First-principles data

According to HSE06 ΔSCF on r2SCAN+rVV10 geometries, a surface Zr atom (bonded to 6 O, and to I of the adsorbate; 1.8 Å below the adsorbate-free surface's top heavy atom; one of 2 alike) beside reacted SiH2I2 (split into SiH2 (on O and Zr), I (on Zr) and I (with no bond to the surface)) on hydroxylated m-ZrO$_{2}$($\bar{1}$11) at a bridging OH coverage of 4.5 nm⁻² (surface coverage 0.75 nm⁻²) (remark: its lab check passed, but had no case like this; other products may be lower; less sure for a transition metal in a compound) has a Zr 3d5/2 chemical shift referenced to the substrate's own Zr 3d5/2 line of 0.18 eV.